First-principles data

| Crystal | Symmetry | Case | Method | Result |
|---|---|---|---|---|
| ZrTi3O8 | P2 | (010) surface | r2SCAN | surface energy per unit area 1.15 J/m2 |
| Be2Ir2Lu | No. 139 | - | r2SCAN | cell volume per atom 14.5 Å^3/atom |